formula; case; method; isotropic part of the nitrogen-14 hyperfine tensor [MHz]; axial part b of the ¹⁴N hyperfine interaction (A∥ = a_iso + 2b) [MHz]; C_Q(¹⁴N) [MHz]; Voronoi atomic spin population ρ [electrons]
w-AlN; vacancy-zirconium pair (VAl–ZrAl), charge 0, spin 1, about Cs symmetry, nucleus: N with 3 Al at 1.87 to 1.89 Å, with the most spin, mean of 2 alike; PBEsol on HSE06 geometries; 10.4; 16.1; 4.70; 0.722